Computed values

Crystal  Space group  Theory  Calculated Eg [eV]
Si4O7S  R3m  HSE06 hybrid DFT  6.14
Al2VO4(PO4)  Amm2  r2SCAN meta-GGA  3.60
Pb2SiN4  Fd-3m  r2SCAN meta-GGA  0.00
Ra2LuSbO6  Fm-3m  DD-RSH-CAM with spin-orbit coupling  6.49